Simulation summary

[HSE06 ΔSCF on r²SCAN+rVV10 geometries] dried amorphous SiO2, with strained, exposed Si and 1.4 free OH per nm², C atom (in C2H6Al; bonded to 3 H and Al; one of 2 alike) of reacted AlMe3 (split into C2H6Al (on O) and CH3 (on Si)), coverage 0.69 per nm² (remark: its lab check passed, but had no case like this; one small patch, and a learned potential made the glass; the surface is metastable, as it has a lower form; other products may be lower): EB(C 1s) (adsorbate-free surface E_vac = 0, calibrated to one experimental line) = 288.97 eV